Q: What does r2SCAN meta-GGA give for La2Ni3InSi4 in P-4m2, no. 115 (remark: metallic, and in good metals electrons carry most of the heat)?
A: The bulk over shear modulus is 1.86, the longitudinal sound speed is 5.58 km/s, the transverse sound speed is 3.12 km/s, the mean sound speed is 3.48 km/s, the Debye temperature is 400 K and the minimum lattice thermal conductivity is 0.98 W/(m K).

Task: estimate the r2SCAN+rVV10 result for AlSbO3 in R-3, no. 148.
Answer: bulk over shear modulus 1.38, longitudinal sound speed 4.52 km/s, transverse sound speed 2.74 km/s, mean sound speed 3.03 km/s, Debye temperature 375 K and minimum lattice thermal conductivity 0.96 W/(m K)

Task: estimate the r2SCAN+rVV10 result for HgGaCl3 in P21.
Answer: bulk over shear modulus 1.82, longitudinal sound speed 2.36 km/s, transverse sound speed 1.33 km/s, mean sound speed 1.48 km/s, Debye temperature 150 K and minimum lattice thermal conductivity 0.32 W/(m K)

Task: estimate the r2SCAN meta-GGA result for Mg12PdIn3 in P4/mmm (remark: metallic, and in good metals electrons carry most of the heat).
Answer: bulk over shear modulus 2.22, longitudinal sound speed 4.62 km/s, transverse sound speed 2.45 km/s, mean sound speed 2.74 km/s, Debye temperature 295 K and minimum lattice thermal conductivity 0.69 W/(m K)

Task: estimate the r2SCAN+rVV10 result for ZrTeS in C2/m.
Answer: bulk over shear modulus 1.54, longitudinal sound speed 3.31 km/s, transverse sound speed 1.95 km/s, mean sound speed 2.16 km/s, Debye temperature 214 K and minimum lattice thermal conductivity 0.44 W/(m K)

Q: What does r2SCAN meta-GGA give for Mo3RhB3 in Cmcm, no. 63 (remark: metallic, and in good metals electrons carry most of the heat)?
A: The bulk over shear modulus is 1.75, the longitudinal sound speed is 7.74 km/s, the transverse sound speed is 4.40 km/s, the mean sound speed is 4.90 km/s, the Debye temperature is 657 K and the minimum lattice thermal conductivity is 1.9 W/(m K).

Task: estimate the r2SCAN meta-GGA result for Sc3Mg3IrGe2 in P-62m, no. 189 (remark: metallic, and in good metals electrons carry most of the heat).
Answer: bulk over shear modulus 1.57, longitudinal sound speed 5.52 km/s, transverse sound speed 3.23 km/s, mean sound speed 3.59 km/s, Debye temperature 400 K and minimum lattice thermal conductivity 0.93 W/(m K)

Task: estimate the r2SCAN+rVV10 result for Hf3Te4S2 in P3m1, no. 156 (remark: metallic, and in good metals electrons carry most of the heat).
Answer: bulk over shear modulus 1.41, longitudinal sound speed 2.86 km/s, transverse sound speed 1.73 km/s, mean sound speed 1.91 km/s, Debye temperature 187 K and minimum lattice thermal conductivity 0.38 W/(m K)

Task: estimate the r2SCAN meta-GGA result for Sr3Sn2N2 in I4/mmm, no. 139 (remark: metallic, and in good metals electrons carry most of the heat).
Answer: bulk over shear modulus 1.47, longitudinal sound speed 4.43 km/s, transverse sound speed 2.65 km/s, mean sound speed 2.93 km/s, Debye temperature 304 K and minimum lattice thermal conductivity 0.66 W/(m K)

Task: estimate the r2SCAN meta-GGA result for Ti3Mo2Co in P4/mmm, no. 123 (remark: metallic, and in good metals electrons carry most of the heat).
Answer: bulk over shear modulus 4.76, longitudinal sound speed 5.47 km/s, transverse sound speed 2.22 km/s, mean sound speed 2.51 km/s, Debye temperature 304 K and minimum lattice thermal conductivity 0.91 W/(m K)

Q: What does r2SCAN meta-GGA give for SrZr4(AsO4)6 in R-3, no. 148?
A: The bulk over shear modulus is 1.34, the longitudinal sound speed is 5.05 km/s, the transverse sound speed is 3.09 km/s, the mean sound speed is 3.41 km/s, the Debye temperature is 402 K and the minimum lattice thermal conductivity is 0.98 W/(m K).

Q: What does r2SCAN+rVV10 give for C14H14N4O4Zn in Cc?
A: The bulk over shear modulus is 3.58, the longitudinal sound speed is 3.56 km/s, the transverse sound speed is 1.61 km/s, the mean sound speed is 1.81 km/s, the Debye temperature is 249 K and the minimum lattice thermal conductivity is 0.81 W/(m K).

Task: estimate the r2SCAN+rVV10 result for NbI3 in C2/m.
Answer: bulk over shear modulus 1.38, longitudinal sound speed 2.24 km/s, transverse sound speed 1.36 km/s, mean sound speed 1.50 km/s, Debye temperature 135 K and minimum lattice thermal conductivity 0.25 W/(m K)

Q: What does r2SCAN meta-GGA give for Sc4Ru3Pd in P4/mmm, no. 123 (remark: metallic, and in good metals electrons carry most of the heat)?
A: The bulk over shear modulus is 2.42, the longitudinal sound speed is 5.51 km/s, the transverse sound speed is 2.84 km/s, the mean sound speed is 3.18 km/s, the Debye temperature is 372 K and the minimum lattice thermal conductivity is 0.96 W/(m K).

Q: What does r2SCAN meta-GGA give for LaCoAsN in P4/nmm, no. 129 (remark: metallic, and in good metals electrons carry most of the heat)?
A: The bulk over shear modulus is 1.83, the longitudinal sound speed is 5.72 km/s, the transverse sound speed is 3.22 km/s, the mean sound speed is 3.58 km/s, the Debye temperature is 425 K and the minimum lattice thermal conductivity is 1.1 W/(m K).

Task: estimate the r2SCAN meta-GGA result for Zr5TiIn3 in P63/mcm, no. 193 (remark: metallic, and in good metals electrons carry most of the heat).
Answer: bulk over shear modulus 2.01, longitudinal sound speed 4.90 km/s, transverse sound speed 2.68 km/s, mean sound speed 2.99 km/s, Debye temperature 318 K and minimum lattice thermal conductivity 0.73 W/(m K)

Q: What does r2SCAN meta-GGA give for HfZrTiIn in P4/nmm, no. 129 (remark: metallic, and in good metals electrons carry most of the heat)?
A: The bulk over shear modulus is 1.76, the longitudinal sound speed is 4.45 km/s, the transverse sound speed is 2.53 km/s, the mean sound speed is 2.82 km/s, the Debye temperature is 304 K and the minimum lattice thermal conductivity is 0.70 W/(m K).

Q: What does r2SCAN meta-GGA give for Hf3GaN in Cmcm, no. 63 (remark: metallic, and in good metals electrons carry most of the heat)?
A: The bulk over shear modulus is 1.62, the longitudinal sound speed is 4.96 km/s, the transverse sound speed is 2.89 km/s, the mean sound speed is 3.20 km/s, the Debye temperature is 376 K and the minimum lattice thermal conductivity is 0.93 W/(m K).

Q: What does r2SCAN meta-GGA give for HfZrTiNi4As4 in Pm, no. 6 (remark: metallic, and in good metals electrons carry most of the heat)?
A: The bulk over shear modulus is 2.00, the longitudinal sound speed is 5.44 km/s, the transverse sound speed is 2.98 km/s, the mean sound speed is 3.32 km/s, the Debye temperature is 397 K and the minimum lattice thermal conductivity is 1.0 W/(m K).

Task: estimate the r2SCAN meta-GGA result for LuRhGe in Pnma, no. 62 (remark: metallic, and in good metals electrons carry most of the heat).
Answer: bulk over shear modulus 2.13, longitudinal sound speed 4.54 km/s, transverse sound speed 2.44 km/s, mean sound speed 2.73 km/s, Debye temperature 311 K and minimum lattice thermal conductivity 0.77 W/(m K)

Task: estimate the r2SCAN meta-GGA result for ErCu2Ge2 in I4/mmm, no. 139 (remark: metallic, and in good metals electrons carry most of the heat).
Answer: bulk over shear modulus 1.86, longitudinal sound speed 4.69 km/s, transverse sound speed 2.62 km/s, mean sound speed 2.92 km/s, Debye temperature 342 K and minimum lattice thermal conductivity 0.86 W/(m K)

Task: estimate the r2SCAN+rVV10 result for FeZr6Cl15 in Im-3m, no. 229.
Answer: bulk over shear modulus 1.68, longitudinal sound speed 4.36 km/s, transverse sound speed 2.51 km/s, mean sound speed 2.79 km/s, Debye temperature 288 K and minimum lattice thermal conductivity 0.63 W/(m K)

Task: estimate the r2SCAN+rVV10 result for chromium antimony triselenide (CrSbSe3) in Pnma, no. 62.
Answer: bulk over shear modulus 1.64, longitudinal sound speed 3.60 km/s, transverse sound speed 2.09 km/s, mean sound speed 2.32 km/s, Debye temperature 241 K and minimum lattice thermal conductivity 0.53 W/(m K)

Task: estimate the r2SCAN meta-GGA result for LaIr3AuB in P6/mmm, no. 191 (remark: metallic, and in good metals electrons carry most of the heat).
Answer: bulk over shear modulus 2.70, longitudinal sound speed 4.40 km/s, transverse sound speed 2.19 km/s, mean sound speed 2.46 km/s, Debye temperature 288 K and minimum lattice thermal conductivity 0.75 W/(m K)